{"compound": "gaseous InMe2(tBu)⁻", "system": "doublet, anion of: (tert-butyl)dimethylindium", "method": "ωB97X-D3(BJ)", "Hirshfeld charge on the In atom [e]": 0.13, "Hirshfeld charge on each methyl ligand [e]": -0.35, "Hirshfeld charge on the tert-butyl ligand [e]": -0.42, "Hirshfeld spin population on the In atom": 0.71, "Hirshfeld spin population on each methyl ligand": 0.08, "Hirshfeld spin population on the tert-butyl ligand": 0.12}
{"compound": "reaction Ru(CH2CHCHCH2)(PhEt)(g) + 16 CH3CH(CH3)OH(g) → Ru(s) + 16 CH3C(CH3)O(g) + 12 CH4(g)", "system": "PhEt: ethylbenzene", "method": "ωB97M-V with measured sublimation enthalpies", "remark": "this method missed its lab check", "reaction enthalpy at 298 K [eV]": -2.56}
{"compound": "gas-phase dissociative ionization e⁻ + RhCp(CO)(SMe2) → RhCp(CO)⁺ + Me2S + 2 e⁻", "method": "PBE0-D3(BJ)//ωB97X-D3(BJ)", "remark": "not checked against measurements", "thermochemical threshold energy at 0 K [eV]": 8.57}
{"compound": "monoclinic HfO₂", "space_group": "No. 14", "system": "pair made of an interstitial H atom and substitutional F on the O site (Hᵢ–F(O)), charge 0, on the O site with 3 Hf at 2.04 to 2.14 Å, atom: O with 4 Hf at 2.07 to 2.27 Å, 3.9 Å from the defect", "method": "r²SCAN", "Bader charge of O (ground state) [e]": -1.34, "change in the Bader charge of O (from the perfect crystal) [e]": 0.01}
{"compound": "amorphous In-Ga-Zn oxide (In:Ga:Zn = 4:2:3)", "system": "O atom (neighbours In at 2.08 Å (which has 5 O), In at 2.09 Å (5 O), In at 2.11 Å (4 O); 2.45 Å from the defect) at interstitial H (charge -1; as H on metal; nearest metals In at 1.8 Å, In at 2.2 Å, Zn at 2.4 Å, In at 2.5 Å and In at 3.1 Å)", "method": "r2SCAN ΔSCF", "remark": "not checked against measurements; a learned potential made the glass; usually not the lowest form at this charge; without the cell's charged background, about 0.2 eV higher per unit of positive charge", "core-level O 1s binding-energy shift (relative to its element's mean in the defect-free film) [eV]": -0.59}
{"compound": "2×1-reconstructed Si(100) with both atoms of each dimer terminated by one H apiece", "system": "reaction [C4H9O3P]H* + MoCl5 → [C4H9O3P]MoCl4* + HCl at a full inhibitor layer of butylphosphonic acid (bound by BuPO3H2 + H* → PC4H10O3* + H2; 5.1 per nm²), less one molecule per cell,, A = 1.18 nm² per cell", "method": "rev-vdW-DF2//r2SCAN+rVV10", "remark": "not checked against measurements; from a constrained structure, not a true saddle; the true top may be higher", "transition-state energy (relative to the separated reactants) [eV]": 0.27, "activation barrier (from the adsorbed state) [eV]": 0.90}
{"compound": "SiO₂ (amorphous)", "system": "reaction Si-O + HCl → Si-Cl + H-O of one molecule with one Si-O bond, a single typical 1.62 Å bond between the attacked Si (bound to 4 O) and the leaving O (bound to 2 Si, bond angle 142°)", "method": "rev-vdW-DF2 on r2SCAN+rVV10 geometries", "remark": "not checked against measurements; a learned potential made the glass", "energy of the molecule beside the bond before it reacts (relative to the free gas and the empty glass) [eV]": -0.27}
{"compound": "Pb-doped antipolar orthorhombic Pbca ZrO₂ with 9.38% Pb on the cation sites and 4.69% charge-compensating O vacancies on the O sites", "system": "no applied stress, one SQS realization with cell contents Zr₂₉Pb₃O₆₁", "method": "r²SCAN", "remark": "not checked against measurements", "energy relative to the polar Pca21 phase [meV per formula unit]": -4.0}
{"compound": "WC", "space_group": "No. 187", "system": "free-standing 0.73 nm thick (11-20) film, 5-layer slab at 300 K, current in the [0001] direction", "method": "r²SCAN", "remark": "not checked against measurements; magnetic here, unlike the bulk, perhaps spuriously; functionals differ widely on its moments", "ballistic conductance per width [G₀/nm]": 5.07, "ballistic conductance per cross-sectional area [×10¹⁵ S/m²]": 0.538, "ratio to the bulk's ballistic conductance per area": 2.43, "ratio to the bulk's conductivity (at the same constant relaxation time)": 2.20, "share of the ballistic conductance in the majority spin channel [%]": 70}
{"compound": "P-4m2 phase of Si₃Ge with gallium substituted for 6.25% of its germanium atoms (7.5×10²⁰ dopants per cm³)", "system": "ordered alloy, neutral dopants in a periodic supercell, undoped r2SCAN lattice parameters, without SOC", "method": "HSE06 on r2SCAN geometries", "remark": "not checked against measurements", "band velocity relative to the undoped band's (corrected for the array's band folding, at the Fermi surface)": 1.01, "spectral weight kept by the unfolded band (at the Fermi surface) [%]": 94, "share of the band on Ga (at the Fermi surface) [%]": 4.9, "share of the band on the replaced atom before doping (at the Fermi surface) [%]": 2.1}
{"compound": "AlN (amorphous)", "system": "reaction Al-N + NH3 → Al-NH2 + H-N of one molecule with one Al-N bond, at one 1.86 Å bond picked for a low product, with the attacked Al bonded to 4 N, and the leaving N to 4 Al at angles of 94°, 101° and 139° to the bond", "method": "r2SCAN+rVV10", "remark": "barely checked against measurements; a learned potential made the glass; other bonds change too; probably about 0.2 eV too low, to judge by coupled cluster on molecules; the search is unsure in glasses with a metal; the attacked bond doesn't fully break; includes a lasting rearrangement of the glass", "transition-state energy (relative to the free gas and the empty glass) [eV]": 0.71}
{"compound": "gaseous isobutene", "system": "C atom (bonded to 3 H and C; one of 2 alike), isolated gas-phase molecule", "method": "PBEsol ΔSCF on r2SCAN+rVV10 geometries", "core-level C 1s binding energy (from the vacuum level, calibrated to one measured line) [eV]": 290.72, "core-level C 1s binding-energy shift (relative to C bonded to 4 H in gaseous CH4) [eV]": -0.12}
{"compound": "gas-phase dissociative ionization e⁻ + PhNMe2 → Ph⁺ + NMe2 + 2 e⁻", "system": "parent molecule: N,N-dimethylaniline", "method": "PBE0-D3(BJ)//ωB97X-D3(BJ)", "thermochemical threshold energy at 0 K [eV]": 12.16}
{"compound": "gaseous MoS2⁻", "system": "quartet, anion of: molybdenum disulfide", "method": "ωB97X-D3(BJ)", "harmonic wavenumber (mode 1 of 3 in ascending order) [cm-1]": 105, "harmonic wavenumber (mode 2 of 3 in ascending order) [cm-1]": 500, "harmonic wavenumber (mode 3 of 3 in ascending order) [cm-1]": 527}
{"compound": "polar orthorhombic (Pca21) Hf₀.₅Zr₀.₅O₂ with La on 6.25% of the cation sites and compensating vacancies on 1.56% of the O sites", "system": "(001) epitaxial film, biaxial strain of -3%, alloy modelled by one Hf₁₅Zr₁₅La₂O₆₃ SQS, spatially uniform switching by oxygen transit through the metal planes, via Pbcm", "method": "r2SCAN+rVV10", "remark": "this method missed its lab check; real films switch at far lower fields", "intrinsic coercive field from the path's steepest slope (forward) [MV/cm]": 19.0, "intrinsic coercive field from the path's steepest slope (backward) [MV/cm]": 16.5}
{"compound": "O out-diffusion at the Al-terminated θ-CuAl₂(001) surface", "system": "oxygen at 1.4 atoms/nm², resurfacing from the most favorable site at most 2.15 Å deep to the most favorable surface site", "method": "r2SCAN+rVV10 + harmonic transition-state theory on rescaled rev-vdW-DF2 geometries and vibrations", "remark": "not checked against measurements", "log10 of the rate constant in s⁻¹ (200 °C)": 1.3, "log10 of the rate constant in s⁻¹ (300 °C)": 3.3, "log10 of the rate constant in s⁻¹ (400 °C)": 4.8}